Calculated properties

We ran r²SCAN+U+rVV10 on Mn(H<sub>2</sub>PO<sub>4</sub>)<sub>2</sub>·2H<sub>2</sub>O (P2<sub>1</sub>/c) and found that its electrons per atom (filled shells, Mn 3d) is 5.2, its band centre from the valence band top (filled shells, Mn 3d) is -1.74 eV, its electrons per atom (filled shells, H 1s) is 0.4, its band centre from the valence band top (filled shells, H 1s) is -8.38 eV, its electrons per atom (filled shells, P 3p) is 1.1 and its band centre from the valence band top (filled shells, P 3p) is -6.61 eV.
When NaY(BH<sub>4</sub>)<sub>4</sub> (Cmcm) is calculated with r2SCAN, the electrons per atom (filled shells, Y 4d) is 1.6, the band centre from the valence band top (filled shells, Y 4d) is -1.83 eV, the electrons per atom (filled shells, B 2p) is 2.7, the band centre from the valence band top (filled shells, B 2p) is -0.89 eV, the electrons per atom (filled shells, H 1s) is 0.9 and the band centre from the valence band top (filled shells, H 1s) is -2.04 eV.
We ran r2SCAN on Rb<sub>2</sub>B<sub>10</sub>O<sub>14</sub>(OH)<sub>4</sub>·H<sub>2</sub>O (P-1) and found that its electrons per atom (filled shells, Rb 4p) is 6.0, its band centre from the valence band top (filled shells, Rb 4p) is -7.73 eV, its electrons per atom (filled shells, H 1s) is 0.4, its band centre from the valence band top (filled shells, H 1s) is -6.25 eV, its electrons per atom (filled shells, B 2p) is 1.1 and its band centre from the valence band top (filled shells, B 2p) is -4.64 eV.
We ran r2SCAN on Y<sub>2</sub>GaAlC (P4/mmm) and found that its electrons per atom (filled shells, Y 4d) is 2.0, its band centre from the Fermi level (filled shells, Y 4d) is -2.59 eV, its electrons per atom (filled shells, Ga 4s) is 1.2, its band centre from the Fermi level (filled shells, Ga 4s) is -6.22 eV, its electrons per atom (filled shells, Ga 4p) is 2.4 and its band centre from the Fermi level (filled shells, Ga 4p) is -1.67 eV.
When V3Fe5 (Im-3m) is calculated with r2SCAN, the electrons per atom (filled shells, V 3d) is 3.9, the band centre from the Fermi level (filled shells, V 3d) is -2.56 eV, the electrons per atom (filled shells, Fe 3d) is 6.8 and the band centre from the Fermi level (filled shells, Fe 3d) is -2.93 eV.
When Sc<sub>13</sub>Mg<sub>2</sub> (P-1) is calculated with r2SCAN, the electrons per atom (filled shells, Sc 3d) is 1.9 and the band centre from the Fermi level (filled shells, Sc 3d) is -0.84 eV.
When Pd2Br6Cl (C2/c) is calculated with r²SCAN+rVV10, the electrons per atom (filled shells, Pd 4d) is 8.7, the band centre from the valence band top (filled shells, Pd 4d) is -3.46 eV, the electrons per atom (filled shells, Br 4p) is 5.2, the band centre from the valence band top (filled shells, Br 4p) is -3.03 eV, the electrons per atom (filled shells, Cl 3p) is 5.3 and the band centre from the valence band top (filled shells, Cl 3p) is -2.39 eV.
When La6Ge2PTe3 (C2/m) is calculated with r²SCAN+rVV10, the electrons per atom (filled shells, La 5d) is 2.0, the electrons per atom (filled shells, La 4f) is 0.2, the band centre from the Fermi level (filled shells, La 4f) is -1.86 eV, the electrons per atom (filled shells, Ge 4s) is 1.4, the band centre from the Fermi level (filled shells, Ge 4s) is -7.52 eV and the electrons per atom (filled shells, Ge 4p) is 3.1.
When Li<sub>2</sub>Cu<sub>2</sub>HfS<sub>4</sub> (C2/m) is calculated with r2SCAN, the electrons per atom (filled shells, Cu 3d) is 9.7, the band centre from the valence band top (filled shells, Cu 3d) is -2.36 eV, the electrons per atom (filled shells, Hf 5d) is 2.8, the electrons per atom (filled shells, S 3p) is 4.9 and the band centre from the valence band top (filled shells, S 3p) is -3.79 eV.
We ran r²SCAN+U on YCu3Pd4O12 (Im-3) and found that its electrons per atom (filled shells, O 2p) is 4.9 and its band centre from the Fermi level (filled shells, O 2p) is -4.22 eV.
We ran r2SCAN on Ba<sub>4</sub>Pb<sub>2</sub>Zn<sub>4</sub>B<sub>14</sub>O<sub>31</sub> (P1) and found that its electrons per atom (filled shells, Ba 5p) is 5.9, its band centre from the valence band top (filled shells, Ba 5p) is -10.70 eV, its electrons per atom (filled shells, Pb 6s) is 1.8, its band centre from the valence band top (filled shells, Pb 6s) is -5.38 eV, its electrons per atom (filled shells, Pb 6p) is 1.0 and its band centre from the valence band top (filled shells, Pb 6p) is -2.76 eV.
When CaAu<sub>2</sub>Al<sub>5</sub> (Immm) is calculated with r2SCAN, the electrons per atom (filled shells, Au 5d) is 9.6, the band centre from the Fermi level (filled shells, Au 5d) is -6.25 eV, the electrons per atom (filled shells, Al 3p) is 2.4 and the band centre from the Fermi level (filled shells, Al 3p) is -3.92 eV.